DFT results

Q: What does ωB97M-V//r²SCAN+rVV10 give for the reaction Al* + CO(g) → Al(CO)* at a top Al atom (originally bonded to 2 O and 2 F) on amorphous-phase Al₂O₃, θ(F) = 7.2 nm⁻² (A = 1.11 nm² per surface cell) (remark: not checked against measurements; a state may be metastable; one patch of a glass that a learned potential made; the surface is metastable, as it has a lower form)?
A: The ligand uptake energy (negative = exothermic) is -0.29 eV.

Q: What does rev-vdW-DF2 give for the reaction Ru(tmm)(CO)3(g) + 2 SiH3Cl(g) → RuSi(s) + SiCl2(g) + 2 C2H4(g) + 3 CO(g) + 2 H2(g) (tmm: trimethylenemethane) (remark: this method missed its lab check, putting depositions too far uphill)?
A: The electronic contribution to the reaction energy is 2.61 eV, the ΔG_rxn (200 °C, each gas at 1 bar) is -0.99 eV, the ΔG_rxn (300 °C, each gas at 1 bar) is -1.69 eV and the ΔG_rxn (400 °C, each gas at 1 bar) is -2.39 eV.

Q: What does r²SCAN-D4//ωB97X-D3(BJ) give for gaseous SnH2(NH3) (name: amminedihydridotin) (remark: not checked against measurements)?
A: The vertical ionization energy is 7.65 eV, the adiabatic ionization energy is 7.23 eV, the adiabatic EA with the anion optimized to a complex of weakly interacting fragments is 0.68 eV and the vertical detachment energy (VDE) of the anion as a loosely bound fragment complex is 1.54 eV.

Task: estimate the scalar-relativistic LDA result for a free pair of neutral chlorine and strontium atoms (lowest potential curve found, separated-atom asymptote set to zero) (remark: not checked against measurements).
Answer: E_int at R = 1.8 Å 1.885 eV, E_int at R = 2 Å -2.196 eV and E_int at R = 2.2 Å -4.042 eV

Q: What does ωB97M-V//ωB97X-D3(BJ) give for the gas-phase dissociative ionization e⁻ + RhMeF2 → RhMeF + F⁺ + 2 e⁻ (remark: not checked against measurements)?
A: The thermochemical reaction threshold ΔE(0 K) is 21.37 eV.

Task: estimate the HSE06 result for substitutional Si (Si_C) in cubic carbon (#227) (uncharged).
Answer: isotropic on-site force constant of Si 53.1 eV/Å²

Task: estimate the r²SCAN+rVV10//rev-vdW-DF2 result for H transfer from H₂O* to hfac* to form Hhfac* and OH* on the Rh(211) surface (Hhfac: hexafluoroacetylacetone (enol), hfac: hexafluoroacetylacetonate) (remark: the same calculation in rev-vdW-DF2 missed its lab check; the slab's lower magnetic state isn't used).
Answer: activation energy Ea (reference: reactants adsorbed separately) 0.42 eV

Q: What does ωB97M-V/C-PCM//B3LYP-D4 give for the aqueous cleavage of the Si-H bond of Si(SiH3)(CH3)(OH)-H (a cluster model of silicon with carbon) by water (3 additional explicit water molecules, pure water, associative mechanism) (remark: this method missed its lab check; in ωB97M-V/SMD it lies below a neighboring minimum, so is no barrier from that side)?
A: The G(TS1) − G(separated reactants) for Si–O bond formation with H transfer at 25 °C is 108.2 kJ mol⁻¹.

Q: What does rev-vdW-DF2 give for an ordered monolayer of the alkene C14H12 (Si-H* + R-CH=CH2 → Si-CH2CH2R*, R = biphenyl-4-yl) on Si(111) with every atop Si site capped by one H atom (packing density 3.91 molecules/nm², 2 per supercell) (remark: this kind of calculation missed its lab check)?
A: The monolayer thickness (top atom of the uncoated surface to top atom of the molecules, excluding H) is 10.7 angstrom.

Task: estimate the HSE06 result for hydrogen interstitial (H_i) in amorphous In-Zn oxide with In:Zn = 2:1 (realization no. 5 of the 168-atom cell, electron chemical potential at the CBM, atomic reference ½H₂) (remark: a learned potential made the glass; not checked against measurements).
Answer: E_f at the most stable site (q = +1) -1.57 eV and formation energy of the charge -1 defect at its most stable site, with only hydrides counted in the -1 state 0.69 eV

Task: estimate the r²SCAN+rVV10 result for scandium-doped wurtzite GaN (50% of cation sites) ((0001) epitaxial film, 0% biaxial strain, alloy modeled by one Ga₂₄Sc₂₄N₄₈ SQS) (remark: not checked against measurements).
Answer: kt^2 26.8 %

Q: What does ωB97M-V//ωB97X-D3(BJ) give for gaseous Ir(CNMe) (name: (methyl isocyanide)iridium)?
A: The ground-state spin multiplicity (2S + 1) is 2.

Task: estimate the r²SCAN+rVV10 result for perovskite-type PbTiO₃ ((001) layer biaxially strained by -1%, P4mm space group, pseudocubic a axis no longer than b) (remark: this method missed its lab check; functionals give different space groups; the cell is polar, so this may be a frozen ferroelectric's response; r2SCAN+rVV10 missed a lab check of how strain shifts anatase's soft mode).
Answer: soft phonon frequency for polarization along a 59 cm-1, b-axis soft-mode frequency 59 cm-1, soft TO mode frequency for E ∥ c 140 cm-1, soft-mode dielectric strength normalised to the sum over all polar phonons (E ∥ a) 0.88, soft-mode share of the b-axis lattice permittivity 0.88 and ratio of the soft-mode dielectric strength to the ionic permittivity along c 0.59

Q: What does LDA give for Sr-doped m-ZrO₂ (P21/c), 6.25 cat% Sr, with 3.12% compensating O vacancies (epitaxial constraint: polar phase (001), biaxial strain -2%, orientation of lowest energy for this phase, 1 SQS, Zr₃₀Sr₂O₆₂) (remark: not checked against measurements)?
A: The mean strain-clamped static permittivity, electronic plus ionic is 19.9, the out-of-plane static permittivity at fixed strain, long axis along the film normal and twofold axis in plane is 17.1, the mean high-frequency relative permittivity is 5.19, the smallest principal value of εr^S (static) is 17.0, the intermediate principal static dielectric constant at constant strain is 19.7 and the largest principal static dielectric constant at fixed strain is 23.0.

Q: What does PBE0-D3(BJ)//ωB97X-D3(BJ) give for the gas-phase dissociative electron attachment e⁻ + Rh(NMe2)2 → Rh(NMe2)⁻ + NMe2 (remark: not checked against measurements)?
A: The thermochemical reaction threshold ΔE(0 K) is 1.95 eV.

Task: estimate the ωB97M-V//ωB97X-D3(BJ) result for gaseous GeBrI2⁺ (cation of: bromodiiodogermyl radical).
Answer: ground-state spin multiplicity (2S + 1) 1

Q: What does r2SCAN give for a free-standing 1.78 nm thick (101) film of MoSi2 (I4/mmm) (18 atomic layers, both faces Si-terminated and cut 0.99 Å above the next Mo layer, 300 K, current along [1-1-1]) (remark: not checked against measurements)?
A: The G_ball/W (ΔEF = -0.2 eV) is 7.49 G₀/nm, the G_ball/W (ΔEF = -0.1 eV) is 6.75 G₀/nm, the G_ball/W (ΔEF = +0.1 eV) is 6.71 G₀/nm and the G_ball/W (ΔEF = +0.2 eV) is 5.74 G₀/nm.

Task: estimate the scalar-relativistic MP2 result for a free pair of neutral boron and neon atoms (lowest electronic state found, classical scattering, repulsive part of the potential, vs. center-of-mass energy) (remark: not checked against measurements).
Answer: diffusion cross section at 100 eV 1.28 Å² and diffusion cross section at 300 eV 0.672 Å²

Task: estimate the optB88-vdW//r²SCAN+rVV10 result for dichlorobis(cyclopentadienyl)hafnium adsorbed on a full inhibitor layer of (dimethylamino)trimethylsilane (bound by SiMe3(NMe2) → SiC5H14N* + ½ H2; 2.0 per nm²) on bare tungsten(110) (slab cell with a surface area of 1.48 nm²) (remark: not checked against measurements).
Answer: adsorption energy for molecular (undissociated) adsorption, negative if favorable -0.76 eV

Q: What does rev-vdW-DF2 give for Ir(111) with adsorbed SiC?
A: The net charge of the adsorbed species by Bader analysis is 0.07 e, the work-function difference between the surface with and without the adsorbate, one adsorbate per 1.03 nm² is -0.20 eV and the largest harmonic frequency of the adsorbed species is 680 cm-1.

Task: estimate the HSE06 on r²SCAN geometries result for a Zn atom (neighbours O at 1.91, 1.95 and 2.06 Å; nearest metal Zn at 2.55 Å; 2.67 Å from the defect) with the most spin in its sphere at an O vacancy holding one H (charge 0; as H on metal; the missing O was bonded to 1 Ga and 2 Zn; nearest metals Ga at 1.6 Å, Zn at 2.1 Å, Zn at 2.9 Å, Zn at 3.1 Å and Zn at 3.5 Å) in amorphous Ga-Zn mixed oxide with a molar Ga-to-Zn ratio of 1:5 (remark: not checked against measurements; a learned potential made the glass; the isotropic part lacks core polarization; this form is never the stable one in HSE06).
Answer: ⁶⁷Zn isotropic hyperfine parameter A_iso 354 MHz, ⁶⁷Zn hyperfine principal value (smallest in magnitude) 341 MHz, ⁶⁷Zn hyperfine coupling Ayy (intermediate-magnitude principal value) 342 MHz and ⁶⁷Zn HFC tensor principal value of greatest magnitude 380 MHz

Q: What does r²SCAN + T-matrix and Boltzmann transport give for Ca on C's site in 4H-SiC (P63mc) (4H polytype, hexagonal (h) C site, charge -1, 1 unpaired electron, Ca relaxed off the site, no free-carrier scattering, 1e20 defects/cm³) (remark: this method missed its lab check on dopants that give free carriers; leaves out scattering by the defect's spin or reorientation; rough, as an atom is too loosely held to be harmonic; its structure depends on the supercell's size)?
A: The mean phonon-defect scattering rate at 2 THz (mass perturbation only) is 0.075 ns⁻¹, the mean phonon-defect scattering rate at 3 THz (mass perturbation only) is 0.42 ns⁻¹, the mean phonon-defect scattering rate at 4 THz (mass perturbation only) is 1.5 ns⁻¹, the mean phonon-defect scattering rate at 6 THz (mass perturbation only) is 13 ns⁻¹, the mean phonon-defect scattering rate at 8 THz (mass perturbation only) is 70 ns⁻¹ and the mean phonon-defect scattering rate at 12 THz (mass perturbation only) is 29 ns⁻¹.

Q: What does vdW-DF2 give for Mo(NtBu)2(NMe2)2 adsorbed on Ru(0001), with a quarter layer of O in hcp hollows (2×2) (coverage 0.57 per nm², intact)?
A: The closest bonding distance of adsorbate Mo to surface O is 2.37 angstrom.

Task: estimate the ωB97X-D3(BJ) result for gaseous Hf(NHSiH2NHSiH2I)I3.
Answer: molecular dipole moment 3.45 D